Simulation summary

quartz (SiO$_{2}$) (P3$_{2}$21), Zr substitutional on Si adjacent to an As substitutional on Si ($\mathrm{Zr_{Si}}$–$\mathrm{As_{Si}}$), charge 0, spin 1/2, about C1 symmetry, nucleus: Si with 4 O at 1.61 to 1.63 Å, 3.11 Å from the atom with the most spin; PBEsol on HSE06 geometries (remark: this charge is never the stable one; the isotropic part lacks core polarization); isotropic part of the ²⁹Si hyperfine tensor: -18.5 MHz; silicon-29 dipolar hyperfine coupling constant (A∥ − A$_{iso}$)/2: -2.71 MHz